According to G0W0@ωB97X-D3(BJ)//ωB97X-D3(BJ), gaseous Co(iPr-amd) (name: (N,N'-diisopropylacetamidinato)cobalt) (remark: not checked against measurements) has an E<sub>B</sub> of occupied level 25 (numbered from the HOMO, degenerate levels grouped) of 15.6 eV, an E<sub>B</sub> of occupied level 26 (numbered from the HOMO, degenerate levels grouped) of 16.4 eV, an E<sub>B</sub> of occupied level 27 (numbered from the HOMO, degenerate levels grouped) of 17.0 eV, an E<sub>B</sub> of occupied level 28 (numbered from the HOMO, degenerate levels grouped) of 18.4 eV, an E<sub>B</sub> of occupied level 29 (numbered from the HOMO, degenerate levels grouped) of 19.8 eV and an E<sub>B</sub> of occupied level 30 (numbered from the HOMO, degenerate levels grouped) of 22.0 eV.